Simulation summary

Crystal  Space group  Functional  Lowest optical phonon at the zone centre (negative if imaginary) [cm⁻¹]
In4Se3S  P3m1  PET-OMat-S+D3(BJ) (machine-learned potential)  19.29